Computed values

- MnFe5 in F-43m, at 5 GPa: CHGNet 0.3.0 (machine-learned potential) (remark: without LO-TO splitting) highest zone-center phonon 475 cm⁻¹